Simulation summary

crystal, system, functional, remark, reaction energy (each species adsorbed separately) [eV]
the reaction BOC(CH3)(CHC(CH3)(O))* → acac* + B* on Mo(321), acac: acetylacetonate, optB88-vdW//rev-vdW-DF2, not checked against measurements, -0.13
reaction Ru(C2H5)Cp(CO)2* → RuCp(CO)2* + C2H5* on Ru(0001), -, rev-vdW-DF2, this method puts whole depositions too far uphill, -1.15